We ran HSE06 on r²SCAN geometries on an O atom (bonded to 1 In, 1 Ga and 1 Zn; 3.42 Å from the defect) at interstitial H (charge -1; as a hydroxyl; nearest metals Zn at 2.4 Å, Ga at 2.5 Å, In at 2.5 Å, In at 2.8 Å and Ga at 3.2 Å) in InGaZnO$_{4}$ (amorphous, low density, 5.53 g/cm³) (remark: such values missed their lab check; a learned potential made the glass; metals trap two of the electrons, and in HSE06 such forms are almost never as stable as charge +1; includes a lasting rearrangement of the glass) and found that its quadrupole coupling C_Q of ¹⁷O is -5.08 MHz.

We ran LAK on r²SCAN geometries on an O atom (bonded to 4 In; 3.65 Å from the defect) at an O vacancy holding one H (charge +1; as H on metal; the missing O was bonded to 4 In; nearest metals In at 2.2 Å, In at 2.2 Å, In at 2.4 Å, In at 2.6 Å and In at 3.6 Å) in glassy In$_{2}$O$_{3}$ (remark: such values missed their lab check; a learned potential made the glass; includes a lasting rearrangement of the glass) and found that its quadrupole coupling C_Q of ¹⁷O is -1.57 MHz.

We ran LAK on r²SCAN geometries on an O atom (bonded to 2 Ga and 2 Zn; to 2 Ga and 1 Zn without the defect; 3.09 Å from the defect) at an O vacancy holding one H (charge -1; as H on metal; the missing O was bonded to 1 In and 2 Ga; nearest metals Ga at 1.5 Å, Ga at 1.7 Å, In at 2.7 Å, Zn at 3.1 Å and In at 3.5 Å) in amorphous In-Ga-Zn oxide (In:Ga:Zn = 1:3:2) (remark: such values missed their lab check; a learned potential made the glass; metals trap two of the electrons, and in HSE06 such forms are almost never as stable as charge +1) and found that its quadrupole coupling C_Q of ¹⁷O is 2.98 MHz.

When an O atom (bonded to 1 Ga and 3 Zn; to 1 Ga and 2 Zn without the defect; 2.60 Å from the defect) at interstitial H (charge -1; as H on metal; nearest metals Zn at 1.7 Å, In at 1.9 Å, Ga at 2.9 Å, Zn at 3.4 Å and Zn at 3.5 Å) in amorphous In-Ga-Zn oxide (In:Ga:Zn = 1:1:2) is calculated with HSE06 on r²SCAN geometries (remark: such values missed their lab check; a learned potential made the glass; usually not the lowest form at this charge), the quadrupole coupling C_Q of ¹⁷O is -2.73 MHz.

When an O atom (bonded to 3 In and 1 Zn at 2.10 to 2.15 Å) in amorphous phase of In-Ga-Zn-O with 2:1:1 cation stoichiometry (defect-free, quenched sample 7) is calculated with r²SCAN with semicore states (remark: such values missed their lab check; a learned potential made the glass; the sign means little, as η is near 1), the quadrupole coupling C_Q of ¹⁷O is 2.60 MHz.

When an O atom (bonded to 3 In and 1 Zn; 3.44 Å from the defect) at interstitial H (charge -1; as a hydroxyl; nearest metals In at 2.5 Å, Zn at 2.6 Å, In at 2.7 Å, In at 2.7 Å and In at 3.0 Å) in amorphous In-Ga-Zn oxide (In:Ga:Zn = 4:1:1) is calculated with r2SCAN (remark: such values missed their lab check; a learned potential made the glass; it may ionize in a larger cell; metals trap two of the electrons, and in HSE06 such forms are almost never as stable as charge +1), the quadrupole coupling C_Q of ¹⁷O is 2.65 MHz and the field-gradient asymmetry η is 0.67.

When an O atom (bonded to 2 In and 2 Ga; 3.23 Å from the defect) at an O vacancy (charge 0; the missing O was bonded to 1 In and 3 Ga; nearest metals In at 1.8 Å, Ga at 1.9 Å, Ga at 2.3 Å, Ga at 2.3 Å and Ga at 3.2 Å) in In-Ga-O in the amorphous phase (In:Ga at. ratio 1:2) is calculated with HSE06 on r²SCAN geometries (remark: such values missed their lab check; a learned potential made the glass), the quadrupole coupling C_Q of ¹⁷O is -2.52 MHz.

When an O atom (bonded to 4 In; 2.93 Å from the defect) at an O vacancy (charge 0; the missing O was bonded to 3 In and 1 Ga; nearest metals Ga at 1.8 Å, In at 1.8 Å, In at 2.2 Å, In at 2.5 Å and Ga at 3.3 Å) in amorphous In-Ga oxide (In:Ga = 1:1) is calculated with LAK on r²SCAN geometries (remark: such values missed their lab check; a learned potential made the glass), the quadrupole coupling C_Q of ¹⁷O is -2.84 MHz.

We ran r²SCAN with semicore states on an O atom (bonded to 2 Ga and 1 Zn at 1.84 to 1.95 Å) in Ga-Zn-O in the amorphous phase (Ga:Zn at. ratio 1:2) (defect-free, quenched sample 1) (remark: such values missed their lab check; a learned potential made the glass) and found that its quadrupole coupling C_Q of ¹⁷O is 4.86 MHz.